gallium selenide (GaSe), neutral vacant selenium site (site 2 of 3) in a sheet, 36-site supercell; PBE; ionization potential 5.31 eV
strontium hafnate (SrHfO<sub>3</sub>) in Pnma, no. 62, (100) slab, film thickness 11.6 Å; r²SCANh; ionization potential 6.59 eV
chromium(III) oxychloride (CrOCl) in Pmmn, no. 59, two-dimensional structure, N = 2 layers; r2SCAN; ionization potential 6.43 eV
ordered Sn<sub>0.5</sub>Si<sub>0.5</sub>O<sub>2</sub>(010) slab in P2<sub>1</sub>/c, no. 14, film thickness 6.8 Å; PBEsol+D3; ionization potential 7.72 eV
calcium molybdate (CaMoO<sub>4</sub>) in I4<sub>1</sub>/a, no. 88, (001) slab, film thickness 5.5 Å; LDA; ionization potential 7.61 eV
half-Heusler YNiBi in F-43m, (110) surface, 13.5 Å film; r2SCAN; ionization potential 3.54 eV
Mo<sub>3</sub>TlTe<sub>3</sub>(0001) slab in P6<sub>3</sub>/m, no. 176, film thickness 9.2 Å; PBE; ionization potential 4.46 eV
monoclinic Ba<sub>2</sub>BiTaO<sub>6</sub>(010) slab, film thickness 9.0 Å; AM05; ionization potential 4.08 eV
ZrPI in P3m1, no. 156, two-dimensional structure, 1-layer slab; LDA (remark: doubtful); ionization potential 6.49 eV
lithium gallium selenide (LiGaSe<sub>2</sub>) in R3m, no. 160, (11-20) slab, film thickness 12.2 Å; PBE; ionization potential 5.56 eV
Zn<sub>6</sub>SeTe<sub>5</sub>(100) slab in C2, no. 5, film thickness 12.7 Å; HSE06@PBE; ionization potential 5.70 eV
ZrTiO4 in C2/m, (110) surface, 11.0 Å film; LDA; ionization potential 7.27 eV
KAgBr<sub>2</sub>(10-10) slab in P-3m1, no. 164, film thickness 3.7 Å; HSE06@PBE; ionization potential 6.31 eV
tungsten disulfide (WS<sub>2</sub>), vanadium substituting for tungsten in a sheet, 8.33% V doping; HSE06 (remark: doubtful: the k-mesh, or the interpolation on it, may be too coarse); ionization potential 6.11 eV
Ga2AlP3 in P3m1, (11-20) surface, 7.7 Å film; PBE+SOC; ionization potential 5.52 eV
SrCdGeTe<sub>4</sub>, slab cut parallel to the (100) plane, thickness ≈ 13 Å, indices referred to the ordered cell, S substituted for the outermost Te; LDA; ionization potential 5.57 eV
LaZnSbO, slab cut parallel to the (100) plane, film thickness ~8 Å, plane indexed on the ordered lattice; PBEsol; ionization potential 3.00 eV
germanium (Ge), (001) slab, 14.4 Å layer with hydrogen surface passivation; r2SCAN; ionization potential 4.74 eV
r-boron nitride in R3m, no. 160, two-dimensional structure, N = 2 layers; MS2 (remark: doubtful); ionization potential 5.92 eV
wurtzite aluminum arsenide(11-20) slab, film thickness 12.0 Å; PBEsol; ionization potential 5.42 eV; vs experiment: AlAs (F-43m): ionisation energy = 6 eV
Ga<sub>2</sub>NP(11-20) slab in P3m1, no. 156, film thickness 7.0 Å; PBEsol; ionization potential 5.33 eV
CdSiN<sub>2</sub>(11-20) slab in R3m, no. 160, film thickness 6.3 Å; PBE; ionization potential 5.23 eV
2H-silicon carbide(10-10) slab, 10.7 Å layer with hydrogen surface passivation; PBE+D3(BJ); ionization potential 4.95 eV
gamma-stannous fluoride(001) slab, film thickness 10.3 Å; PBE; ionization potential 5.41 eV